With DFT-r2SCAN, we obtain for near-interface Ga dangling bond (N3 backbonds) + SH, SiO₂ on polar GaN (0.7 Å into the GaN from its (0001) gallium-face interface with SiO₂ (interface 1)) (remark: one site in one model; shallow levels aren't counted; a lower structure may be missing; the passivant also bonds to other atoms; a nearby site is lower; a lower state of another sort isn't counted; its depth differs with its charge) a stable charge with the Fermi level at the VBM of GaN of 2 e and a stable charge with the Fermi level at the CBM of GaN of 0.00 e.
With DFT-PBEsol, we obtain for P at the Σ13 (510)[001] symmetric tilt grain boundary in fcc Cu (one solute atom per 0.98 nm²) (remark: the same calculation in r2SCAN missed its lab check) a segregation energy from a substitutional site in bulk Cu (negative if bound) (most stable site) of -0.74 eV.
With DFT-r2SCAN, we obtain for a Ga atom (bonded to 4 O; 2.99 Å from the defect) at interstitial H (charge +1; as a hydroxyl; nearest metals Zn at 2.5 Å, Zn at 2.5 Å, Zn at 2.5 Å, Zn at 2.8 Å and Zn at 2.8 Å) in amorphous Ga-Zn oxide (Ga:Zn = 1:2) (remark: such values missed their lab check; a learned potential made the glass) a quadrupole coupling C_Q of ⁷¹Ga of -13.8 MHz and a field-gradient asymmetry η of 0.39.
Calculations on a Zn atom (bonded to 4 O; 3.03 Å from the defect) at an O vacancy (charge +2; the missing O was bonded to 4 Zn; nearest metals Zn at 1.5 Å, Zn at 1.9 Å, Zn at 2.8 Å, Zn at 2.9 Å and Zn at 3.0 Å) in amorphous indium zinc oxide with an atomic In:Zn ratio of 1:3 with HSE06 on r²SCAN geometries (remark: such values missed their lab check; a learned potential made the glass; includes a lasting rearrangement of the glass) yield a quadrupole coupling C_Q of ⁶⁷Zn of 25.9 MHz.
Calculations on a nearest-neighbor Ge_Y–V_O pair in C-type Y₂O₃ (charge +3, on the Y site with 6 O at 2.25 to 2.33 Å, atom: Y with 5 O at 2.12 to 2.43 Å, 2.5 Å from the defect) with DFT-r2SCAN yield a Bader charge of Y (ground state) of 2.17 e and a change in the Bader charge of Y (from the perfect crystal) of -0.04 e.
Calculations on a nearest-neighbor Ga_Zn–V_In pair in InGaZnO₄ [P2/m] (cation-ordered structure, In site coordinated by 6 O, average distance 2.19 Å, total magnetic moment 2 μB for q = 0 and 1 μB for q = -1) with DD-r²SCAN (remark: one charge is never the lowest (negative U); the same atoms are lower as another defect; from an extrapolated curve; such barriers missed their lab check, and real ones can be far lower) yield a classical capture barrier from the configuration-coordinate curves (electron capture at charge 0) of 0.24 eV and a classical capture barrier from the configuration-coordinate curves (hole capture at charge -1) of 0.00 eV.
Calculations on a Si atom (in SiH2; bonded to 2 H, and to 4 Mo of the surface) of reacted SiH3Cl (split into SiH2 (on Mo), H (on Mo) and Cl (on Mo)) on uncovered (110) face of molybdenum (0.89 nm⁻² coverage) with RPBE ΔSCF on r²SCAN+rVV10 geometries (remark: not checked against measurements; other products may be lower) yield a core-level Si 2p3/2 binding-energy shift (relative to Si bonded to 3 H and Cl in gaseous SiH3Cl, after adding the adsorbate-free surface's work function) of -4.32 eV.
With a mean-field microkinetic model on optB88-vdW//rev-vdW-DF2 (worse than guessing on published processes), we obtain for thermal ALD of HfSi on Si-terminated HfSi(210) (axes b < c < a) from Hf(N(CH3)2)3Cp, then SiH4, then H2 (doses: 10 Pa for 2 s then 100 Pa for 10 s then 100 Pa for 10 s, with 5 s purges) (remark: this model missed its lab check; the model has no sink for the precursor's carbon, so any that stays limits growth; no growth of HfSi, with solid Si3N4 favoured; that may be false, as this functional puts deposition too far uphill; not yet steady) a net Hf growth per cycle (400 °C) of 0.078 atoms/nm² and a net Si growth per cycle (400 °C) of 0.16 atoms/nm².
With HSE06 on r²SCAN geometries, we obtain for an O atom (bonded to 2 In and 2 Zn; 3.78 Å from the defect) at interstitial H (charge +1; as a hydroxyl; nearest metals Zn at 2.5 Å, Zn at 2.5 Å, In at 2.6 Å, In at 2.7 Å and In at 2.8 Å) in amorphous oxide with a metal composition of In:Ga:Zn = 1:3:2 (remark: such values missed their lab check; a learned potential made the glass) a quadrupole coupling C_Q of ¹⁷O of 3.75 MHz.
Calculations on a Zn atom (bonded to 4 O; 3.52 Å from the defect) at interstitial H (charge -1; as H on metal; nearest metals In at 1.8 Å, Zn at 2.1 Å, Ga at 2.7 Å, Zn at 3.1 Å and Ga at 3.5 Å) in amorphous In-Ga-Zn oxide (In:Ga:Zn = 3:2:1) with DFT-r2SCAN (remark: not checked against measurements; a learned potential made the glass; usually not the lowest form at this charge; without the cell's charged background, about 0.2 eV higher per unit of positive charge; with the core hole its sign may differ) yield an initial-state Zn 1s binding-energy shift (relative to its element's mean in the defect-free film) of -0.20 eV and an initial-state Zn 1s binding-energy shift (relative to the same atom without the defect) of -0.27 eV.
With r²SCAN+rVV10, we obtain for a shorted capacitor of wurtzite AlN (0001) between Pt(111) electrodes (8 cation planes thick, fcc Pt strained to fit the film, abrupt single-domain model, with 1/3 N removed and 1/3 O added for each outermost cation at its top interface, polarized toward the top interface) (remark: not checked against measurements; an electrode reconstructed) an out-of-plane zero-field polarization of the structure in the film's middle (counted from the layered hexagonal structure) of 133.0 μC/cm², an electric displacement field in the film's middle of 131.1 μC/cm² and an out-of-plane strain in the film's middle (relative to the bulk at the same in-plane lattice) of -0.1 %.
Calculations on amorphous indium zinc oxide with an atomic In:Zn ratio of 2:1 (undefected host, quenched structure no. 3) with HSE06 ΔSCF on r²SCAN geometries (remark: such values missed their lab check; a learned potential made the glass) yield a change in the mean binding-energy difference O 1s less In 3d (relative to crystalline In2O3) of -0.13 eV and a change in the mean binding-energy difference O 1s less Zn 2p (relative to crystalline ZnO) of -0.43 eV.